When the (001) Gd2ZrO5 surface (space group Cmcm, orthorhombic) (d_slab = 16.3 Å) is calculated with PBEsol, the mean distance to the nearest neighbour is 2.115 Å, the distance between the film's outermost nuclei is 14.47 Å and the shortest distance between two atoms is 1.976 Å. When the (100) surface of Ga5As4Sb (space group I-4m2) (6.1 Å film) is calculated with HSE06, the mean distance to the nearest neighbour is 2.476 Å, the distance between the film's outermost nuclei is 4.845 Å and the shortest distance between two atoms is 2.449 Å. When the (10-10) surface of CoPtF6 (space group R-3) (4.3 Å film) is calculated with r2SCAN, the mean distance to the nearest neighbour is 1.868 Å, the distance between the film's outermost nuclei is 4.424 Å and the shortest distance between two atoms is 1.722 Å. We ran r2SCAN on the (010) LaCoAl surface (space group C2/m, monoclinic) (d_slab = 8.9 Å) and found that its mean distance to the nearest neighbour is 2.392 Å, its distance between the film's outermost nuclei is 7.048 Å and its shortest distance between two atoms is 2.332 Å. We ran r2SCAN on the (100) Mg5Au3 surface (space group I4/mcm, tetragonal) (d_slab = 10.6 Å) and found that its mean distance to the nearest neighbour is 2.725 Å, its distance between the film's outermost nuclei is 9.866 Å and its shortest distance between two atoms is 2.663 Å. We ran r2SCAN on the (100) surface of NbIr (space group Pmma) (13.7 Å film) and found that its mean distance to the nearest neighbour is 2.680 Å, its distance between the film's outermost nuclei is 11.66 Å and its shortest distance between two atoms is 2.649 Å. When the (010) CsC surface (space group Pnma, orthorhombic) (d_slab = 9.8 Å) is calculated with r2SCAN, the mean distance to the nearest neighbour is 2.229 Å, the distance between the film's outermost nuclei is 8.996 Å and the shortest distance between two atoms is 1.260 Å. When the (001) Au4Cu4Ge surface (space group I4/mmm, tetragonal) (d_slab = 5.7 Å) is calculated with r2SCAN, the mean distance to the nearest neighbour is 2.615 Å, the distance between the film's outermost nuclei is 3.836 Å and the shortest distance between two atoms is 2.486 Å.